* W (110), bare, reaction HfCl4 → HfCl3* + Cl* at a full inhibitor layer of imidazole (bound by imidazole → C3H3N2* + ½ H2; 6.1 per nm²), 1.48 nm² cell, gas at 10 Pa: transition-state theory on rev-vdW-DF2//r2SCAN+rVV10 (remark: not checked against measurements; the inhibitors move aside, over an unknown barrier; the product can fall back, so it assumes a further step that takes 1 s; with estimated vibrations) log10 of the net rate per site in s⁻¹ at 150 °C, for this reaction in the absence of competing ones -22.7, log10 of the net rate per site in s⁻¹ at 250 °C, for this reaction in the absence of competing ones -21.0, log10 of the net rate per site in s⁻¹ at 350 °C, for this reaction in the absence of competing ones -19.8
* a-HfO2 slab with 6.7 surface OH per nm², reaction [C6H6N]* + Hf(NO3)4 → NO3* + [C6H6N]Hf(NO3)3 at a full inhibitor layer of aniline (bound by aniline + OH* → C6H6N* + H2O; 4.2 per nm²), 1.19 nm² cell, gas at 10 Pa: transition-state theory on optB88-vdW//r2SCAN+rVV10 (remark: not checked against measurements; from a constrained structure, not a true saddle; one patch of a glass that a learned potential made; the true top may be higher; with estimated vibrations) log10 of the net rate per site in s⁻¹ at 150 °C, for this reaction in the absence of competing ones -14.0, log10 of the net rate per site in s⁻¹ at 250 °C, for this reaction in the absence of competing ones -12.0, log10 of the net rate per site in s⁻¹ at 350 °C, for this reaction in the absence of competing ones -10.7
* O-covered TiN(111) (1 ML O in the sites the next N layer would occupy), 1/3 of the O carrying H, reaction Ru(cymene)(chd) → C16H21Ru* + H* (by C-H scission; Ru(cymene)(chd) = (1,3-cyclohexadiene)(p-cymene)ruthenium), 0.93 nm² cell, gas at 10 Pa: transition-state theory on r2SCAN+rVV10 (remark: this method missed its lab check on sticking probabilities; crowded by its periodic images; the product can fall back, so it assumes a further step that takes 1 s; with estimated vibrations) log10 of the net rate per site in s⁻¹ at 150 °C, for this reaction in the absence of competing ones -25.7, log10 of the net rate per site in s⁻¹ at 250 °C, for this reaction in the absence of competing ones -23.1, log10 of the net rate per site in s⁻¹ at 350 °C, for this reaction in the absence of competing ones -21.8, log10 of the net rate per site in s⁻¹ at 450 °C, for this reaction in the absence of competing ones -20.9
* Ru (0001), bare, reaction HfI4 → HfI3* + I* at a full inhibitor layer of bis(dimethylamino)dimethylsilane (bound by SiMe2(NMe2)2 → SiC6H17N2* + ½ H2; 1.9 per nm²), less one molecule per cell,, 1.57 nm² cell, gas at 10 Pa: transition-state theory on optB88-vdW//r2SCAN+rVV10 (remark: not checked against measurements; from a constrained structure, not a true saddle; no saddle was found; the product can fall back, so it assumes a further step that takes 1 s; with estimated vibrations) log10 of the net rate per site in s⁻¹ at 150 °C, for this reaction in the absence of competing ones 1.9, log10 of the net rate per site in s⁻¹ at 250 °C, for this reaction in the absence of competing ones 1.7, log10 of the net rate per site in s⁻¹ at 350 °C, for this reaction in the absence of competing ones 1.5
* amorphous SiO2 with 4.1 OH per nm², reaction O-H* + Ru(EtCp)2 → O-Ru(EtCp)* + EtCpH (Ru(EtCp)2 = bis(ethylcyclopentadienyl)ruthenium) at a full inhibitor layer of (dimethylamino)dimethyl(octyl)silane (bound by SiMe2(nOct)(NMe2) + H* → SiC10H23* + C2H7N; 2.8 per nm²), less one molecule per cell,, 1.45 nm² cell, gas at 10 Pa: transition-state theory on optB88-vdW//r2SCAN+rVV10 (remark: not checked against measurements; an unconfirmed saddle; one patch of a glass that a learned potential made; the reference layer relaxed to a lower form; the separated products may be too high; the slab has a lower form; with estimated vibrations) log10 of the net rate per site in s⁻¹ at 150 °C, for this reaction in the absence of competing ones -15.4, log10 of the net rate per site in s⁻¹ at 250 °C, for this reaction in the absence of competing ones -11.9, log10 of the net rate per site in s⁻¹ at 350 °C, for this reaction in the absence of competing ones -10.2
* bare Cu(110), reaction MoCl5 → MoCl4* + Cl* at a full inhibitor layer of butanethiol (bound by BuSH → C4H9S* + ½ H2; 5.6 per nm²), less one molecule per cell,, 1.08 nm² cell, gas at 10 Pa: transition-state theory on r2SCAN+rVV10 (remark: not checked against measurements; from a constrained structure, not a true saddle; the adsorbed precursor is ionized, so this holds only at about one per cell; the inhibitors move aside, over an unknown barrier; the top may be a constrained point on the way into the layer; with estimated vibrations) log10 of the net rate per site in s⁻¹ at 250 °C, for this reaction in the absence of competing ones 4.1, log10 of the net rate per site in s⁻¹ at 400 °C, for this reaction in the absence of competing ones 4.1, log10 of the net rate per site in s⁻¹ at 550 °C, for this reaction in the absence of competing ones 4.0